orthorhombic antimony(III) selenide, interstitial nickel by r2SCAN+rVV10 with HSE06 band edges (remark: a lower state may be missing; less sure for a partly filled d or f shell) -> transition level above valence band (+1/0) 0.66 eV, transition level below conduction band (+1/0) 0.75 eV
graphene-supported Nb_6 cluster, lowest heaped or upright form by r2SCAN+rVV10 -> shortest Nb-Nb distance within the cluster 2.27 Å, shortest distance to a surface C atom 2.35 Å, net Bader charge on the cluster 1.97 e, net Hirshfeld spin moment on the cluster 0.4 μB, adhesion energy against the free cluster frozen in this shape (positive if bound) 4.70 eV